DFT results

PtHfS₄ (P2/m) was studied in PBE+D3(BJ), where its lowest ω_opt(Γ) (< 0 if imaginary) equals -83.97 cm-1.

Within PBEsol, Sn₄Ni₃ (C2/m) (-3% biaxial strain in the (100) plane) is found to have a d_max from Ni to its first coordination shell of 2.809 angstrom and an out-of-plane strain ε⊥ for the (100) orientation of 3.338 %.

Within PBE, VHI (P6₃/mmc) is found to have a cell volume per atom of 23.8 A^3/atom.

Ge₄ScBi₃Te₁₀ (Pm) (+1.5% biaxial strain in the (001) plane, other dimensions held) was studied in r²SCANh (remark: doubtful: the step to a band edge, which was taken from another method's bands, may not hold here), where its calculated band gap equals 1.06 eV.

Bi₂ScYO₆ (R3) was studied in PBEsol, where its calculated lowest direct bandgap equals 2.638 eV.

NbTaLa₂O₈ (C2) (-2.25% biaxial strain in the (100) plane) was studied in PET-OMat-S+D3(BJ) (machine-learned potential), where its cell volume per atom equals 13.5 A^3/atom.

MnN (P63mc) (+2% biaxial strain in the (0001) plane) was studied in WC, where its total magnetic moment per atom equals 0.61 μ_B/atom.

Within PBE+D3(BJ), AgAlO₂ (silver aluminate) (P6₃/mmc) (+1% biaxial strain in the (0001) plane) is found to have an average electron effective mass of 0.46 m₀.

In2PAs (P-4m2) was studied in PET-MAD-S 1.6 (machine-learned potential), where its cell volume per atom equals 27.0 A^3/atom.

W2Al2BC (Amm2) was studied in PBEsol, where its cell volume per atom equals 11.4 A^3/atom.

Within PBEsol, Sn₂CuAu (Imm2) (-1.5% uniaxial strain along [010]) is found to have a near-Fermi-level density of states (DOS, window half-width ≈ 0.2 eV) of 0.307 states/eV per atom, a ΔE vs. the undeformed cell of 2.182 meV atom⁻¹ and a σ (uniaxial, tension positive) of -2.210 GPa.

Within SevenNet-l3i5 (machine-learned potential), AlNbO₄ (aluminum niobate) (I4̄m2) is found to have an elastic stiffness coefficient c44 of 48.39 GPa, a Poisson's ratio (Voigt–Reuss–Hill average) of 0.348, a longitudinal sound velocity vl (polycrystalline) of 7.606 km s⁻¹, a vt (polycrystal) of 3.673 km s⁻¹ and a ΘD (elastic) of 538.2 K.

Within PBEsol, cubic TaSrO₃ is found to have a cell volume per atom of 13.0 A^3/atom.

SbVSe4 (P-6m2) (+1% uniaxial strain along [11-20]) was studied in PBE+D3(BJ), where its lattice parameter along the a axis equals 3.468 angstrom, its length of lattice vector c equals 12.81 angstrom, its calculated density equals 6.044 g/cm^3, its average nearest-neighbour interatomic distance equals 2.652 angstrom, its shortest Sb nearest-neighbour distance equals 2.775 angstrom and its d_max from Sb to its first coordination shell equals 2.780 angstrom.

Within PBEsol, Zr₆CB₅ (C2/m) is found to have an E_form of -0.50 eV/atom.

A sheet of SnGeBi4S8 was studied in HSE06, where its calculated band gap equals 1.07 eV.